First-principles data

Compound & Symmetry & Method & Remark & Result & measured \\
\hline
ordered Mo0.75W0.25Pt2 & C2/m, no. 12 & EAM (force field) & - & shear modulus (Hill average) 29.71 GPa; Young's modulus (Hill average) 85.04 GPa; highest zone-centre vibration of the computed cell 200.5 cm⁻¹; energy of mixing from WPt2 and MoPt2 in the Immm structure -0.544 meV/atom; Poisson's ratio (Hill average) 0.431; longitudinal speed of sound in a polycrystal 3.693 km/s & - \\
AsSeCl & P3m1, no. 156 & MACE-MPA-0+D3(BJ) (machine-learned potential) & - & shear modulus (Hill average) 7.99 GPa; Young's modulus (Hill average) 20.84 GPa; elastic constant C11 55.28 GPa; elastic constant C12 23.69 GPa; elastic constant C13 2.98 GPa; elastic constant C33 19.36 GPa & - \\
WMo8 & I4/mmm, no. 139 & PET-OMat-S (machine-learned potential) & - & shear modulus (Hill average) 114.8 GPa; Young's modulus (Hill average) 298.9 GPa; elastic constant C11 443.1 GPa; elastic constant C12 156.9 GPa; elastic constant C13 156.4 GPa; elastic constant C33 443.4 GPa & - \\
Ba2Zn2SeS3 & Pm, no. 6 & DFT-PBEsol & - & shear modulus (Hill average) 14.73 GPa; Young's modulus (Hill average) 37.70 GPa; energy of mixing from BaZnSe2 and BaZnS2 in the P42/m structure -0.230 meV/atom; Poisson's ratio (Hill average) 0.280; longitudinal speed of sound in a polycrystal 3.535 km/s; transverse speed of sound in a polycrystal 1.955 km/s & - \\
Pt4Ni5PdCu2 & I4mm & EAM (force field) & - & shear modulus (Hill average) 53.48 GPa; Young's modulus (Hill average) 145.8 GPa; highest zone-centre vibration of the computed cell 262.5 cm⁻¹; energy of mixing from Pt2Pd3Cu and Pt2Ni3Cu in the P4/mmm structure -0.939 meV/atom; Poisson's ratio (Hill average) 0.363; longitudinal speed of sound in a polycrystal 4.154 km/s & - \\
Ti3Fe5RuGe3 & Imm2, no. 44 & DFT-PBEsol & - & shear modulus (Hill average) 131.1 GPa; Young's modulus (Hill average) 331.8 GPa; highest zone-centre vibration of the computed cell 322.4 cm⁻¹; Poisson's ratio (Hill average) 0.266; longitudinal speed of sound in a polycrystal 6.936 km/s; transverse speed of sound in a polycrystal 3.917 km/s & - \\
In4PAsSb2 & Amm2 & PET-OMat-S (machine-learned potential) & - & shear modulus (Hill average) 21.73 GPa; Young's modulus (Hill average) 55.66 GPa; highest zone-centre vibration of the computed cell 261.6 cm⁻¹; Poisson's ratio (Hill average) 0.281; Vickers hardness (empirical estimate) 3.281 GPa; longitudinal speed of sound in a polycrystal 3.696 km/s & - \\
Zn2SiGeAs4 & Ama2, no. 40 & SevenNet-l3i5 (machine-learned potential) & - & shear modulus (Hill average) 20.20 GPa; Young's modulus (Hill average) 54.28 GPa; highest zone-centre vibration of the computed cell 363.4 cm⁻¹; energy of mixing from ZnGeAs2 and ZnSiAs2 in the Ama2 structure -11.34 meV/atom; Poisson's ratio (Hill average) 0.344; longitudinal speed of sound in a polycrystal 4.215 km/s & - \\
Co4CuPt3Ni6 & P1 & EAM (force field) & - & shear modulus (Hill average) 63.77 GPa; Young's modulus (Hill average) 172.3 GPa; highest zone-centre vibration of the computed cell 291.4 cm⁻¹; energy of mixing from Co2Pt2Ni3 and Co2Cu2Ni3 in the C2/m structure -9.565 meV/atom; Poisson's ratio (Hill average) 0.351; longitudinal speed of sound in a polycrystal 4.679 km/s & - \\
Co5Pd & P-3m1 & MEAM (force field) & - & shear modulus (Hill average) 90.46 GPa; Young's modulus (Hill average) 237.9 GPa; elastic constant C11 335.0 GPa; elastic constant C12 152.5 GPa; elastic constant C13 145.2 GPa; elastic constant C33 374.6 GPa & - \\
MgAg2SiTe2S2 & C2, no. 5 & PET-MAD-S 1.6+D3(BJ) (machine-learned potential) & - & shear modulus (Hill average) 14.70 GPa; Young's modulus (Hill average) 40.22 GPa; highest zone-centre vibration of the computed cell 485.1 cm⁻¹; energy of mixing from MgAg2SiTe4 and MgAg2SiS4 in the I-42m structure 16.52 meV/atom; Poisson's ratio (Hill average) 0.368; longitudinal speed of sound in a polycrystal 3.827 km/s & - \\
V8O & P42/mnm, no. 136 & PET-OMAD-S (machine-learned potential) & - & shear modulus (Hill average) 57.54 GPa; Young's modulus (Hill average) 157.2 GPa; elastic constant C11 267.7 GPa; elastic constant C12 168.2 GPa; elastic constant C13 150.4 GPa; elastic constant C33 279.1 GPa & - \\
Sc5Fe & P-1, no. 2 & PET-OMat-S (machine-learned potential) & - & shear modulus (Hill average) 28.81 GPa; Young's modulus (Hill average) 73.77 GPa; Poisson's ratio (Hill average) 0.280; longitudinal speed of sound in a polycrystal 5.130 km/s; transverse speed of sound in a polycrystal 2.835 km/s; elastic Debye temperature 337.4 K & - \\
Nb2Mn3Al & P63/mmc, no. 194 & PET-OMat-S (machine-learned potential) & - & shear modulus (Hill average) 82.80 GPa; Young's modulus (Hill average) 214.8 GPa; elastic constant C11 289.4 GPa; elastic constant C12 136.7 GPa; elastic constant C13 103.7 GPa; elastic constant C33 321.0 GPa & - \\
YPdAs & Pnma & SevenNet-l3i5 (machine-learned potential) & - & shear modulus (Hill average) 40.37 GPa; Young's modulus (Hill average) 107.4 GPa; Poisson's ratio (Hill average) 0.331; longitudinal speed of sound in a polycrystal 4.566 km/s; transverse speed of sound in a polycrystal 2.297 km/s; elastic Debye temperature 284.6 K & - \\
ZrMn2P2 & I4/mmm, no. 139 & MACE-MPA-0 (machine-learned potential) & doubtful: it relaxed to a cell whose proportions differ from the given one's by over 8% & shear modulus (Hill average) 82.87 GPa; Young's modulus (Hill average) 211.7 GPa; elastic constant C11 255.0 GPa; elastic constant C12 118.8 GPa; elastic constant C13 113.3 GPa; elastic constant C33 227.2 GPa & - \\
VAlO3 & P21/m, no. 11 & DFT-PBEsol & not the ground state & shear modulus (Hill average) 67.00 GPa; Young's modulus (Hill average) 171.7 GPa; largest spin moment on one atom 1.623 μB; Poisson's ratio (Hill average) 0.281; longitudinal speed of sound in a polycrystal 7.494 km/s; transverse speed of sound in a polycrystal 4.136 km/s & - \\
Sc2Zr3Zn2 & R3m & SevenNet-l3i5 (machine-learned potential) & - & shear modulus (Hill average) 16.00 GPa; Young's modulus (Hill average) 44.41 GPa; elastic constant C11 84.60 GPa; elastic constant C12 47.57 GPa; elastic constant C13 50.24 GPa; elastic constant C33 148.8 GPa & - \\
In3Bi3Te2Se4 & P1, no. 1 & DFT-PBEsol & - & shear modulus (Hill average) 9.94 GPa; Young's modulus (Hill average) 26.86 GPa; highest zone-centre vibration of the computed cell 139.9 cm⁻¹; energy of mixing from InBiTe2 and InBiSe2 in the R3m structure 11.55 meV/atom; Poisson's ratio (Hill average) 0.351; longitudinal speed of sound in a polycrystal 2.474 km/s & - \\
Al2B2N3As & Cm, no. 8 & PET-OMAD-S (machine-learned potential) & doubtful: the cell is unstable against strain in DFT & shear modulus (Hill average) 47.04 GPa; Young's modulus (Hill average) 123.9 GPa; Poisson's ratio (Hill average) 0.317; longitudinal speed of sound in a polycrystal 7.293 km/s; transverse speed of sound in a polycrystal 3.773 km/s; elastic Debye temperature 547.8 K & - \\
2H-tungsten ditelluride & - & r2SCAN+rVV10 & - & shear modulus (Hill average) 32.55 GPa; Young's modulus (Hill average) 76.95 GPa; elastic constant C11 139.5 GPa; elastic constant C12 26.77 GPa; elastic constant C13 11.13 GPa; elastic constant C33 44.32 GPa & WTe2 (Pmn21): Young's modulus = 149.1 GPa (monolayer) \\
KRbAsOF5 & Imm2, no. 44 & DFT-PBEsol & - & shear modulus (Hill average) 8.32 GPa; Young's modulus (Hill average) 21.83 GPa; highest zone-centre vibration of the computed cell 850.5 cm⁻¹; energy of mixing from Rb2AsOF5 and K2AsOF5 in the I4mm structure 2.824 meV/atom; Poisson's ratio (Hill average) 0.312; longitudinal speed of sound in a polycrystal 2.968 km/s & - \\
CdHgSSe & Pmn21 & DFT-PBEsol & - & shear modulus (Hill average) 15.10 GPa; Young's modulus (Hill average) 41.51 GPa; Poisson's ratio (Hill average) 0.375; longitudinal speed of sound in a polycrystal 3.381 km/s; transverse speed of sound in a polycrystal 1.513 km/s; elastic Debye temperature 170.1 K & - \\
strontium tungstate & P2/c, no. 13 & DFT (r2SCAN) & doubtful: the cell may not be fully relaxed & shear modulus (Hill average) 31.37 GPa; Young's modulus (Hill average) 84.27 GPa & - \\
MnFe3Co4Ni8 & Pmm2, no. 25 & MACE-MPA-0 (machine-learned potential) & - & shear modulus (Hill average) 93.80 GPa; Young's modulus (Hill average) 241.0 GPa; Poisson's ratio (Hill average) 0.285 & - \\
Ca2Sn2TeSeO12 & C2 & MACE-MPA-0 (machine-learned potential) & - & shear modulus (Hill average) 47.33 GPa; Young's modulus (Hill average) 122.2 GPa; highest zone-centre vibration of the computed cell 656.1 cm⁻¹; energy of mixing from CaSnTeO6 and CaSnSeO6 in the P312 structure 1.101 meV/atom; Poisson's ratio (Hill average) 0.291; longitudinal speed of sound in a polycrystal 5.752 km/s & - \\
B5P2AsSb2 & R3m, no. 160 & MACE-MPA-0 (machine-learned potential) & - & shear modulus (Hill average) 58.15 GPa; Young's modulus (Hill average) 153.2 GPa; elastic constant C11 212.6 GPa; elastic constant C12 92.25 GPa; elastic constant C13 95.30 GPa; elastic constant C33 276.6 GPa & - \\
Mo2PtPd6 & C2/m & EAM (force field) & - & shear modulus (Hill average) 35.66 GPa; Young's modulus (Hill average) 99.54 GPa; Poisson's ratio (Hill average) 0.396; longitudinal speed of sound in a polycrystal 4.091 km/s; transverse speed of sound in a polycrystal 1.700 km/s; elastic Debye temperature 230.5 K & - \\
MgScNO & P4/mmm, no. 123 & DFT-PBEsol & - & shear modulus (Hill average) 141.9 GPa; Young's modulus (Hill average) 338.6 GPa; elastic constant C11 379.4 GPa; elastic constant C12 70.14 GPa; elastic constant C13 102.0 GPa; elastic constant C33 350.3 GPa & - \\
ScCoCuIn & F-43m, no. 216 & MACE-MPA-0 (machine-learned potential) & - & shear modulus (Hill average) 42.10 GPa; Young's modulus (Hill average) 111.7 GPa; elastic constant C11 139.4 GPa; elastic constant C12 91.07 GPa; elastic constant C44 61.01 GPa; Poisson's ratio (Hill average) 0.326 & - \\
TiAu9 & C2/m, no. 12 & EAM (force field) & - & shear modulus (Hill average) 26.31 GPa; Young's modulus (Hill average) 74.77 GPa; Poisson's ratio (Hill average) 0.421; longitudinal speed of sound in a polycrystal 3.306 km/s; transverse speed of sound in a polycrystal 1.224 km/s; elastic Debye temperature 160.2 K & - \\
LaCo2Ga5 & Immm, no. 71 & PET-OMat-S (machine-learned potential) & - & shear modulus (Hill average) 39.38 GPa; Young's modulus (Hill average) 102.3 GPa; Poisson's ratio (Hill average) 0.299; longitudinal speed of sound in a polycrystal 4.345 km/s; transverse speed of sound in a polycrystal 2.327 km/s; elastic Debye temperature 299.3 K & - \\